Crystal	Space group	Case	Theory	Mean distance from B to 3 O neighbours (for the defect's B, 78-site cell, one k-point) [Å]	Mean distance from Al to 4 O neighbours (for the defect's Al, 78-site cell, one k-point) [Å]
MgO	Fm-3m	Al on Mg's site next to B on Mg's site, charge +2, Cs symmetry	PBEsol at r2SCAN's lattice	1.413	1.952